| formula | symmetry | case | method | remark | result |
|---|---|---|---|---|---|
| SiO2 | - | recoil event initiated on the oxygen sublattice, alpha-quartz phase, 2 bonds to silicon, simulation cell of 180 atoms at 0 K, initial velocity roughly 3° from straight away from a bond partner, 43° from head-on to a bonded neighbour and 109° from c, Si atom 1.2 Å forward along the launch line and 1.1 Å off it, one run with recoil energy 18.8 eV | PBEsol on r2SCAN geometries | not checked against measurements | trajectory maximum of E_pot − E_pot(perfect crystal) 13.79 eV |
| ordered Si0.5Ge0.5 | F-43m | recoil event initiated on the germanium sublattice, single 22.6 eV recoil along [-0.2 -1 -0.57] in a 144-atom cell at 0 K, 4-fold Si coordination, launched 29° from the vector to a bonded neighbour, initial line of flight passing 1.2 Å from the Si atom 2.1 Å ahead | HSE06 on r2SCAN geometries | not checked against measurements | trajectory maximum of E_pot − E_pot(perfect crystal) 20.51 eV |
| GaAs | F-43m | recoiling As atom, bonded to 4 Ga, 144-atom cell at 0 K, kicked about 3° off [110], 33° from pointing at a bonded neighbour, on a line that passes 0.2 Å from the As atom 4.0 Å ahead, one trajectory after a recoil of 27.1 eV | r2SCAN molecular dynamics | - | ΔE_pot at 61.53 fs (relative to the pristine crystal) 13.06 eV; ΔE_pot at 90.04 fs (relative to the pristine crystal) 16.43 eV; ΔE_pot at 133.11 fs (relative to the pristine crystal) 19.65 eV; ΔE_pot at 200.15 fs (relative to the pristine crystal) 19.29 eV; ΔE_pot at 305.67 fs (relative to the pristine crystal) 17.45 eV; ΔE_pot at 455.54 fs (relative to the pristine crystal) 16.70 eV |
| Si2N2O | - | recoil event initiated on the oxygen sublattice, sinoite structure, c < b < a, PKA bonded to 2 Si, 200-atom supercell, 0 K, recoil direction about 3° from [0-10] and 100° from the direction to a bonded neighbor, single trajectory, PKA energy 13.1 eV | r2SCAN molecular dynamics | - | ΔE_pot at 2.68 fs (relative to the pristine crystal) 0.51 eV; ΔE_pot at 4.48 fs (relative to the pristine crystal) 1.40 eV; ΔE_pot at 6.29 fs (relative to the pristine crystal) 2.58 eV; ΔE_pot at 8.17 fs (relative to the pristine crystal) 3.90 eV; ΔE_pot at 12.26 fs (relative to the pristine crystal) 6.33 eV; ΔE_pot at 18.45 fs (relative to the pristine crystal) 8.74 eV |
| Si | Fd-3m | recoil event initiated on the silicon sublattice, 4-fold coordinated by Si, 144 atoms in the cell, 0 K, knock-on direction ≈3° from [211] and 22° from an outward bond vector, Si atom 2.2 Å ahead and 0.9 Å off that line, one run with recoil energy 15.7 eV | RPBE on r2SCAN geometries | not checked against measurements | trajectory maximum of E_pot − E_pot(perfect crystal) 12.46 eV |
| HfO2 | - | recoil event initiated on the oxygen sublattice, monoclinic baddeleyite structure, axes a < b < c, β = 99°, bonded to 3 Hf, 192-atom cell at 0 K, kicked along [-1 -0.35 0.36], 68° from pointing at a bonded neighbour, on a line that passes 0.8 Å from the Hf atom 3.5 Å ahead, one trajectory after a recoil of 35.7 eV | r2SCAN molecular dynamics | - | ΔE_pot at 27.79 fs (relative to the pristine crystal) 21.58 eV; ΔE_pot at 41.91 fs (relative to the pristine crystal) 20.83 eV; ΔE_pot at 62.29 fs (relative to the pristine crystal) 23.47 eV; ΔE_pot at 93.77 fs (relative to the pristine crystal) 20.92 eV; ΔE_pot at 139.63 fs (relative to the pristine crystal) 19.41 eV; ΔE_pot at 211.29 fs (relative to the pristine crystal) 17.45 eV |
| MgO | Fm-3m | recoiling Mg atom, bonded to 6 O, 184-atom cell at 0 K, kicked along [0.39 -0.47 -1], 32° from pointing at a bonded neighbour, on a line that passes 1.1 Å from the O atom 1.8 Å ahead, one trajectory after a recoil of 61.6 eV | r2SCAN molecular dynamics | - | ΔE_pot at 386.31 fs (relative to the pristine crystal) 20.49 eV; ΔE_pot at 576.9 fs (relative to the pristine crystal) 14.12 eV |
| GaN | P63mc | recoiling Ga atom, wurtzite structure, bonded to 4 N, 192-atom cell at 0 K, kicked about 3° off the line of one of its bonds, away from that neighbour, 67° from pointing at a bonded neighbour, 72° from the c axis, on a line that passes 1.3 Å from the Ga atom 4.3 Å ahead, one trajectory after a recoil of 24.8 eV | PBEsol on r2SCAN geometries | not checked against measurements | trajectory maximum of E_pot − E_pot(perfect crystal) 18.41 eV |
| Ge | Fd-3m | recoil event initiated on the germanium sublattice, 4-fold coordinated by Ge, 144 atoms in the cell, 0 K, knock-on direction ≈3° from [111] and 3° from an outward bond vector, Ge atom 2.5 Å ahead and 0.1 Å off that line, one run with recoil energy 11.9 eV | r2SCAN meta-GGA | not checked against measurements | trajectory maximum of E_pot − E_pot(perfect crystal) 9.36 eV |
| Al2O3 | - | recoiling Al atom, corundum structure, bonded to 6 O, 190-atom cell at 0 K, kicked about 3° off [0001], 46° from pointing at a bonded neighbour, on a line that passes 0.1 Å from the Al atom 2.6 Å ahead, one trajectory after a recoil of 27.1 eV | PBEsol on r2SCAN geometries | not checked against measurements | trajectory maximum of E_pot − E_pot(perfect crystal) 16.83 eV |
| SiC | P63mc | recoil event initiated on the silicon sublattice, 4H polytype, PKA on one of the inequivalent sites with 4 C nearest neighbors, 192-atom supercell at 0 K, recoil along [0.71 0.07 -0.78 1], 22° from the direction to a bonded neighbor, impact parameter 0.7 Å with the C atom 1.8 Å ahead, single trajectory at a PKA energy of 67.5 eV | RPBE on r2SCAN geometries | not checked against measurements | trajectory maximum of E_pot − E_pot(perfect crystal) 49.64 eV |
| AlN | P63mc | recoil event initiated on the nitrogen sublattice, wurtzite, coordinated by 4 Al, 192-atom supercell at 0 K, recoil direction about 3° from [11-20] and 38° from the direction to a bonded neighbor, impact parameter 0.2 Å with the N atom 3.1 Å ahead, single trajectory at a recoil energy of 20.6 eV | HSE06 on r2SCAN geometries | not checked against measurements | trajectory maximum of E_pot − E_pot(perfect crystal) 16.61 eV |
| Si3N4 | - | recoil event initiated on the nitrogen sublattice, β-Si3N4, 182-atom supercell, T = 0 K, single 20.6 eV recoil event, site not on a 3-fold axis, coordinated by 3 Si, initial velocity ≈3° from [0001] and 34° from the vector to a bonded atom, N lying 2.9 Å along and 0.1 Å off the recoil line | r2SCAN molecular dynamics | - | ΔE_pot at 2.73 fs (relative to the pristine crystal) 3.81 eV; ΔE_pot at 3.47 fs (relative to the pristine crystal) 5.92 eV; ΔE_pot at 5.14 fs (relative to the pristine crystal) 9.30 eV; ΔE_pot at 8.11 fs (relative to the pristine crystal) 7.63 eV; ΔE_pot at 12.48 fs (relative to the pristine crystal) 11.36 eV; ΔE_pot at 18.94 fs (relative to the pristine crystal) 15.41 eV |
| WS2 | - | recoiling S atom, 2H polytype, bonded to 3 W, 150-atom cell at 0 K, at r2SCAN+rVV10's lattice, kicked about 3° off the line of one of its bonds, away from that neighbour, 98° from pointing at a bonded neighbour, 133° from the c axis, on a line that passes 0.3 Å from the S atom 4.8 Å ahead, one trajectory after a recoil of 9.95 eV | HSE06 on r2SCAN geometries | not checked against measurements | trajectory maximum of E_pot − E_pot(perfect crystal) 9.51 eV |
| MoS2 | - | recoiling S atom, 2H polytype, bonded to 3 Mo, 150-atom cell at 0 K, at r2SCAN+rVV10's lattice, kicked about 3° off [000-1], 128° from pointing at a bonded neighbour, on a line that passes 0.2 Å from the Mo atom 4.7 Å ahead, one trajectory after a recoil of 8.29 eV | r2SCAN meta-GGA | not checked against measurements | trajectory maximum of E_pot − E_pot(perfect crystal) 7.60 eV |
| C | Fd-3m | recoiling C atom, bonded to 4 C, 184-atom cell at 0 K, kicked along [-0.04 -0.73 1], 35° from pointing at a bonded neighbour, on a line that passes 0.4 Å from the C atom 2.5 Å ahead, one trajectory after a recoil of 27.1 eV | PBEsol on r2SCAN geometries | not checked against measurements | trajectory maximum of E_pot − E_pot(perfect crystal) 22.18 eV |